SevenNet-0 (machine-learned potential) predicts that orthorhombic PdNi6AuIn4 (Pmm2, No. 25) (+0.8% (001) biaxial strain) has an energy difference ΔE with respect to the unstrained lattice of 0.851 meV per atom and a mean in-plane stress (negative in compression) of 1.025 GPa.
PET-OMat-S (machine-learned potential) predicts that GaAl6Sb7 (I-4m2) (-0.5% biaxial strain in the (001) plane) has an energy difference ΔE with respect to the unstrained lattice of 0.363 meV per atom and a mean in-plane stress (negative in compression) of -0.388 GPa.
AM05 predicts that monoclinic SiO2 (C2/c, No. 15) (-1.6% (010) biaxial strain) has an energy difference ΔE with respect to the unstrained lattice of 2.902 meV per atom and a mean in-plane stress (negative in compression) of -1.339 GPa.
PET-OMat-S (machine-learned potential) gives orthorhombic Li6CoMnN4 (I222, No. 23) (-1.5% (001) biaxial strain) an energy difference ΔE with respect to the unstrained lattice of 3.415 meV per atom and a mean in-plane stress (negative in compression) of -4.109 GPa.
CHGNet 0.3.0 (machine-learned potential) predicts that TlSe-type TlInTe2 (I4/mcm) (+1% biaxial strain in the (110) plane) has an energy difference ΔE with respect to the unstrained lattice of 0.242 meV per atom and a mean in-plane stress (negative in compression) of 0.102 GPa.
PET-MAD-S 1.6 (machine-learned potential) predicts that monoclinic LaZr3Si4 (Pm, No. 6) (-2.25% (001) biaxial strain) has an energy difference ΔE with respect to the unstrained lattice of 12.64 meV per atom and a mean in-plane stress (negative in compression) of -4.735 GPa.
PBE+D3 gives trigonal SnSi5C6 (P3m1, No. 156) (-2.4% (0001) biaxial strain) (remark: doubtful: it includes the strain energy of another functional's geometry) an energy difference ΔE with respect to the unstrained lattice of 19.10 meV per atom.
GFN1-xTB (tight binding) gives hexagonal WMoS2Se2 (P-6m2, No. 187) (-1.5% (0001) biaxial strain) an energy difference ΔE with respect to the unstrained lattice of 5.154 meV per atom and a mean in-plane stress (negative in compression) of -3.096 GPa.
SevenNet-0 (machine-learned potential) gives TiMn2 Laves phase (+2% (0001) biaxial strain, out-of-plane dimension fixed) an energy difference ΔE with respect to the unstrained lattice of 12.83 meV per atom and a mean in-plane stress (negative in compression) of 7.756 GPa.
MACE-MPA-0 (machine-learned potential) predicts that a sheet of PTeAsSe2 (+6% uniaxial strain in its plane, at right angles to a shortest lattice vector, other dimensions held) (remark: doubtful: it relaxed to a cell whose proportions differ from the given one's by over 8%) has an energy difference ΔE with respect to the unstrained lattice of -0.992 meV per atom and a σ2D (uniaxial, tensile positive) of -0.148 N/m.
DFT (r2SCAN) gives TlIn3SbBi3 (Amm2) (+3% biaxial strain in the (001) plane) (remark: doubtful) an energy difference ΔE with respect to the unstrained lattice of 7.021 meV per atom.
rigid-ion Morse (force field) gives rhombohedral Al2O3 (R-3, No. 148) (under +1.5% shear between [1-100] and [0001]) an energy difference ΔE with respect to the unstrained lattice of 0.579 meV per atom and a σ_shear of 1.432 GPa.
RPBE gives LiInO2 (I41/amd) (+1.2% biaxial strain in the (001) plane) an energy difference ΔE with respect to the unstrained lattice of 1.656 meV per atom and a mean in-plane stress (negative in compression) of 1.868 GPa.
MACE-MPA-0 (machine-learned potential) predicts that orthorhombic BaPbTi2O6 (Pmm2, No. 25) (under +4.5% shear between [001] and [010]) (remark: doubtful: it relaxed to a cell whose proportions differ from the given one's by over 8%) has an energy difference ΔE with respect to the unstrained lattice of 5.185 meV per atom and a σ_shear of 2.668 GPa.
MACE-MPA-0 (machine-learned potential) gives orthorhombic ZrNiSi2 (Pmn21, No. 31) (-1.5% (010) biaxial strain) an energy difference ΔE with respect to the unstrained lattice of 4.650 meV per atom and a mean in-plane stress (negative in compression) of -3.492 GPa.
GFN1-xTB (tight binding) predicts that Si3Ge5 (P-43m) (-1% biaxial strain in the (001) plane) has an energy difference ΔE with respect to the unstrained lattice of 1.614 meV per atom and a mean in-plane stress (negative in compression) of -1.137 GPa.